DFT results

formula & space group & case & theory & remark & result \\
\hline
reaction Ru(Me-amd)2(CO)2* → Ru(Me-amd)(CO)2* + Me-amd* on Ru(10-15) precovered with 10.6 B per nm² & - & 1.69 nm² cell, Me-amd: N,N'-dimethylacetamidinate & harmonic transition-state theory on RPBE//rev-vdW-DF2 & the surface itself rearranges; the search may have missed a lower arrangement of the layer; only an estimate, as no saddle converged; may be too fast, as any rise to the separated fragments isn't counted & log₁₀ of the surface reaction probability per collision from the gas phase at 300 °C -3.9 \\
near-interface Si dangling bond backed by three O, SiO₂ on Si₀.₇₅Ge₀.₂₅(001) strained to Si & - & 3.6 Å into the amorphous SiO2 from interface 2, total charge 0, reaction: Si• + HF → Si-F + H & DFT-r2SCAN & one path at one site in one model; not checked against measurements & reaction energy ΔE_r with non-interacting reactants and non-interacting products -1.05 eV \\
oxidative addition of SiH₂Cl₂ at the Ir centre of Ir(Me-amd)(CO) in the gas phase to yield Ir(Me-amd)(SiH₂Cl)Cl(CO) & - & Me-amd: N,N'-dimethylacetamidinate & PBE0-D3(BJ)//ωB97X-D3(BJ) & the same calculation in ωB97M-V missed its lab check on transition metals' reaction enthalpies & ΔH of reaction at 298 K -214.2 kJ/mol \\
aqueous-phase scission of the silicon–oxygen bond in Si(OSiH₃)(OH)₂-OSiH₃ (a molecular model for SiO₂) by the HF₂⁻ ion & - & no further explicit waters, etchant at 1 mol/L, associative path & B3LYP-D4/C-PCM & this method missed its lab check; with so few waters the barrier may be far off & ΔG(lower → upper point) at T = 25 °C using the barrier-determining pair from ωB97M-V 55.2 kJ/mol \\
W_Ge-doped rutile-type GeO₂ (P42/mnm) at 2.08% Ge-site occupancy (7.5×10^20 cm^-3) & - & supercell with periodic neutral dopants, lattice constants from r2SCAN for the undoped host, mmm site, no spin-orbit & LAK on r²SCAN geometries & not checked against measurements; another form is close in energy, and other methods may prefer it & doped-to-undoped conduction band velocity ratio at the filling level for one electron per dopant, corrected for supercell band folding 0.99; spectral weight of the unfolded conduction band at the level corresponding to one electron per dopant 97 %; tungsten admixture in the conduction band at the level reached if each dopant gave one electron 0.3 %; host CB weight on the substitution site before doping (at E_F for one electron per dopant) 1.2 % \\
Ir(acac)(ads) + H(ads) → Ir(ads) + Hacac(ads) on Ir(211) & - & Hacac: acetylacetone (enol), acac: acetylacetonate & harmonic transition-state theory on optB88-vdW//rev-vdW-DF2 & the same calculation in rev-vdW-DF2 missed its lab check on barriers; the saddle is only one stage's, and another may be higher; DFT didn't follow the whole path & log10(k_f/s⁻¹) at 200 °C, per site at unit coverages -0.8; log10(k_f/s⁻¹) at 300 °C, per site at unit coverages 1.6; log10(k_f/s⁻¹) at 400 °C, per site at unit coverages 3.4; log10 of the backward rate constant in site⁻¹ s⁻¹ at 300 °C and unit coverages 6.7 \\
zinc-blende SiGe & - & interstitial vanadium atom, an ordered alloy, charge +2, spin 3/2, about Td symmetry, nucleus: Ge with 4 Si at 2.39 to 2.40 Å, 4.91 Å from the atom with the most spin, mean of 4 alike & DD-PBE0 on HSE06 geometries & the isotropic part lacks core polarization & isotropic component of the germanium-73 hyperfine tensor -3.47 MHz; ⁷³Ge anisotropic hf coupling A_aniso (A∥ = A_iso + 2A_aniso) -0.44 MHz \\
H-passivated Si(001)-(2×1) with rebonded SB step edges & - & reaction SiH3(g) + H* → SiH4(g) (abstraction by a radical) at a surface Si atom that is rebonded to a step, A = 4.73 nm² per surface cell & r²SCAN+rVV10 & - & zero-point energy correction to the transition-state energy relative to the separated reactants -0.03 eV; change in the reaction energy on including ZPE, for separated reactants going to separated products 0.06 eV \\
amorphous 2:1:2 indium-gallium-zinc oxide & - & Zn atom (bonded to 4 O; 3.87 Å from the defect) at interstitial H (charge -1; as a hydroxyl; nearest metals Zn at 2.6 Å, Zn at 2.7 Å, In at 2.7 Å, Ga at 3.0 Å and Zn at 3.2 Å) & HSE06 on r²SCAN geometries & such values missed their lab check; a learned potential made the glass; it may ionize in a larger cell; metals trap two of the electrons, and in HSE06 such forms are almost never as stable as charge +1; includes a lasting rearrangement of the glass & ⁶⁷Zn quadrupole coupling C_Q (eQV_zz/h) -21.9 MHz \\
Pd4 cluster adsorbed on clean RuO₂(110) & - & lowest-energy isomer identified, without surface reaction & RPBE & the same calculation in r2SCAN+rVV10 missed its lab check; the slab's magnetism may be an artefact; this method wrongly makes the bulk metal magnetic & excess energy per atom relative to the bulk metal 0.96 eV \\
(001) facet of monoclinic HfO₂ hydroxylated to 7.6 bridging OH sites per nm² & - & band of the O-H stretch of weakly hydrogen-bonded OH bonded to two Hf (one mode per cell) at the reacting site before the step O-H* + O-MoO2Cl* → (O)2MoO2* + HCl (earlier: MoO2Cl2 binds at O-H and loses Cl as HCl), in-plane cell area of 1.1 nm² & DFT-PBEsol & not checked against measurements; rough, from few k-points & integrated IR absorption intensity per cell, summed over both in-plane polarisations 290 km/mol \\
Cu₂O & Pn3̄m, no. 224 & interstitial Mn atom & DFT-HSE06 & - & shortest Mn–O bond length, q = +2 2.11 Å \\
aqueous cleavage of the Si-Si bond of SiF₂-Si on an edge of a ten-atom silicon cage capped with H, as on a (100) face (a cluster model of silicon), by HF with H₃O⁺ & - & with 3 extra water molecules treated explicitly, 1 mol L⁻¹ preassembled etchant, via an associative pathway & ωB97M-V/SMD//B3LYP-D4 & this method missed its lab check; B3LYP-D4 and ωB97M-V disagree, so the saddle may be misplaced & Gibbs free energy barrier at 25 °C (largest rise from the reactants or any preceding minimum) 93.1 kJ/mol; log10 of the per-bond transition state theory rate in s⁻¹ at 25 °C with 1 M preformed etchant complex -3.5 \\
wz-CdSe (P6_3mc) with Br substituting on 6.25% of the Se sites, 1.1×10²¹ cm⁻³ & - & non-SOC calculation, ordered array of charge-neutral dopants, undoped r2SCAN+rVV10 cell parameters & TASK on r²SCAN geometries & not checked against measurements & Fermi energy measured from the bottom of the conduction band in the dopant-free host with as many added electrons and a uniform neutralizing background 1.375 eV \\
amorphous 3:2:1 indium-gallium-zinc oxide & - & In atom (bonded to 5 O; to 6 O without the defect; 2.37 Å from the defect) at an O vacancy (charge +2; the missing O was bonded to 3 In and 1 Ga; nearest metals In at 2.3 Å, In at 2.4 Å, Ga at 2.4 Å, In at 2.5 Å and Ga at 3.7 Å) & DFT-r2SCAN & such values missed their lab check, which had only other elements; a learned potential made the glass & ¹¹⁵In NMR quadrupolar coupling parameter C_Q -355 MHz; EFG asymmetry parameter η 0.87 \\
β-Ga₂O₃ & - & defect pair of a Mg-on-Ga substitution and a Mg-on-Ga substitution, charge +1, spin 3/2, on the Ga site with 6 O at a mean 2.00 Å and the Ga site with 6 O at a mean 2.00 Å, about C1 symmetry, nucleus: O with 2 Ga at 1.90 Å and 1 Mg at 2.11 Å, 4.93 Å from the atom with the most spin & r²SCAN on HSE06 geometries & in a test radical the isotropic part was over 25% off the all-electron value & isotropic hyperfine parameter a for ¹⁷O -28.8 MHz; ¹⁷O anisotropic HFCC A_aniso (A∥ = A_iso + 2A_aniso) -28.8 MHz \\
SiHCl₂ adsorbed on Co/Si-terminated CoSi(100) precovered with 0.6 iPr-dad per nm² & - & 1.56 nm² cell, iPr-dad: 1,4-diisopropyl-1,4-diazabutadiene & r²SCAN+rVV10//rev-vdW-DF2 & the same calculation in rev-vdW-DF2 missed its lab check on clean surfaces; the slab's lower magnetic state isn't used; the clean surface's cell may differ in width & shift in adsorption energy vs. the clean surface (positive if weaker) -0.18 eV \\
perovskite GdScO3 & - & (110) film at -2% biaxial strain, space group Pnma & DFT-PBEsol & not checked against measurements & strain energy relative to the unstrained cell 15.5 meV per formula unit; ⟨σ_∥⟩ (tension positive) -2.0 GPa \\
Cu substituting for Si at the coincidence interface of tetragonal MoSi2(110) with Ti(0001) & - & one solute atom per 0.71 nm², matched at 4:9 surface cells, rotated by 0.1°, Ti strained by 2.8% and 2.5% & RPBE & the same calculation in r2SCAN missed its lab check; an idealized interface, with no sites tried inside the Ti; a lower structure may exist; a lower, rearranged form isn't counted; the conductor would break within itself first & ΔW_sep per solute atom (Rice-Wang), solute on the Ti fracture surface, negative for embrittlement -0.18 eV \\
amorphous 2:3:1 indium-gallium-zinc oxide & - & O atom (bonded to 1 In and 2 Ga; 3.21 Å from the defect) at an O vacancy with one H 3.0 Å away (charge -1; as H on metal; the missing O was bonded to 2 Ga and 1 Zn; the metals nearest to the vacant site are Zn at 1.8 Å, In at 2.0 Å, In at 2.5 Å, Ga at 3.3 Å and Ga at 3.5 Å) & LAK on r²SCAN geometries & such values missed their lab check; a learned potential made the glass; metals trap two of the electrons, and in HSE06 such forms are almost never as stable as charge +1; includes a lasting rearrangement of the glass & ¹⁷O NMR quadrupolar coupling parameter C_Q 4.10 MHz \\
reactant complex of the gas-phase ligand exchange NiH(tmeda)Cl + BH3 → NiH2(tmeda) + BH2Cl & - & triplet; tmeda: tetramethylethylenediamine & ωB97X-V & - & scissile Ni–Cl bond distance 2.26 Å; Ni-Cl Mayer bond order (bond broken by the reaction) 0.75; scissile B–H bond distance 1.26 Å; B-H Mayer bond order (bond broken by the reaction) 0.77; Ni-H internuclear distance for the bond formed in going from reactants to products 1.93 Å; MBO of the Ni–H bond that forms in the reaction 0.20 \\
3C-SiC & F-43m & Rh on Si's site, 3C polytype, charge 0, spin 1/2, about C3v symmetry, nucleus: Rh with 4 C at 1.99 to 2.03 Å, part of the defect and with the most spin & r²SCAN on HSE06 geometries & transition-metal guests' couplings missed their lab check; the orbital term is left out, and may be large & isotropic hyperfine constant a_iso of rhodium-103 15.8 MHz; anisotropic ¹⁰³Rh hyperfine constant b (A∥ = a + 2b) -16.1 MHz \\
bare monoclinic ZrO2(-111) & - & O atom (in C9H21O3Ti; bonded to C and Ti) of reacted Ti(OiPr)4 (split into C9H21O3Ti (on O and Zr) and C3H7O (on Zr)), coverage 0.56 per nm² & r²SCAN on r²SCAN+rVV10 geometries & other products may be lower & ground-state Bader charge of O -1.13 e; final-state Bader charge of O, including the core-hole charge -0.70 e; increase in the adsorbate's Bader electron population with the core hole (an overestimate of the charge transfer) 0.27 \\
amorphous In-Zn oxide (In:Zn = 1:5) & - & Zn atom (bonded to 4 O; 3.48 Å from the defect) at an O vacancy (charge +2; the missing O was bonded to 1 In and 3 Zn; nearest metals Zn at 2.2 Å, In at 2.3 Å, Zn at 2.3 Å, Zn at 2.5 Å and Zn at 3.3 Å) & LAK on r²SCAN geometries & such values missed their lab check; a learned potential made the glass; the sign means little, as η is near 1 & ⁶⁷Zn quadrupole coupling C_Q (eQV_zz/h) 11.2 MHz \\
rhombohedral LaAlO₃ & R3̄c, no. 167 & defect pair of a Mg-on-Al substitution and a Sr-on-La substitution, charge 0, atom: Mg with 6 O at 1.96 to 2.19 Å, part of the defect & PBEsol ΔSCF on r²SCAN geometries & such values missed their lab check, which had only other elements; the frozen core may make Mg's shifts 10 to 20% too large & ΔE_B(Mg 2p) relative to Mg_Al (q = -1) 0.49 eV \\
(0001)-oriented β-Si₃N₄ with 6.0 NH₂ and 6.0 NH surface species per nm² & - & band of the twist of CH2 bonded to two C (mixed with the twist of CH2 bonded to C and Si; one mode per cell) at the reacting site after the step N-H* + Si(nPr)(OMe)3 → N-Si(nPr)(OMe)2* + MeOH, in-plane cell area of 1.5 nm² & r²SCAN+rVV10 & not checked against measurements; the product may have lower forms & absolute IR intensity A per cell (E-field perpendicular to the surface) 0.1 km/mol \\
decomposition of SiCl₃I* to SiCl₂I* and Cl* on the Sc/Si-terminated (010) surface of ScSi indexed with c < a < b & - & - & harmonic transition-state theory on RPBE//rev-vdW-DF2 & it probably has a faster way to split; only an estimate, as no saddle converged; a reactant or product has no intact minimum & log10 of the backward rate constant in site⁻¹ s⁻¹ at 300 °C and unit coverages -17.4 \\
Al(N(CH3)2)Cp adsorbed on Al/Cu-terminated θ-CuAl2(101) & - & - & optB88-vdW//rev-vdW-DF2 & the same calculation in rev-vdW-DF2 missed its lab check & energy of formation from Al(s), CH₄(g), NH₃(g) and H₂(g) 5.60 eV \\
acetylacetone (enol) adsorbed on TiN(111), with a full layer of F in the places of the next N & - & undissociated, 1.08 molecules/nm² & rev-vdW-DF2 & not checked against measurements; an idealized termination & ΔE_ads (negative means binding) -0.45 eV \\
gas-phase protolysis Ta((CH3)3CN)(N(CH3)2)3 + CH3CH(CH3)OH → Ta(CH3CH(CH3)O)((CH3)3CN)(N(CH3)2)2 + HN(CH3)2 & - & - & transition-state theory with Eckart tunneling on ωB97M-V//ωB97X-D3(BJ) & this method missed its lab check on rates; overstated, as the saddle lies below the reactants & log10(k_∞/cm³ molecule⁻¹ s⁻¹) at 100 °C -12.3; log10(k_∞/cm³ molecule⁻¹ s⁻¹) at 200 °C -13.2; log10(k_∞/cm³ molecule⁻¹ s⁻¹) at 300 °C -13.7; log10(k_∞/cm³ molecule⁻¹ s⁻¹) at 400 °C -14.0 \\
fluorinated α-Al2O3(0001), with 10.2 F per nm² & - & ligand transfer F* + GaCl3 → Cl* + GaFCl2, which hands Cl to a top Al atom (originally bonded to 2 O and 2 F), 1.37 nm² cell & r²SCAN+rVV10 & this method missed its lab check on barriers; a higher saddle may lie on the way; the starting site has a lower form & forward activation barrier starting from the adsorbed reactant 0.45 eV; apparent activation barrier relative to the separated reactants -0.71 eV; E_TS − E_products(ads) 0.21 eV \\
Si₂H₆ adsorbed on Si-terminated CoSi₂(111) precovered with 3.4 (EtCp) per nm² & - & in-plane cell area 1.49 nm² & RPBE//rev-vdW-DF2 & the same calculation in rev-vdW-DF2 missed its lab check on clean surfaces; the layer has a lower arrangement that the search missed; the clean surface's cell may differ in width & shift in adsorption energy vs. the clean surface (positive if weaker) 0.07 eV \\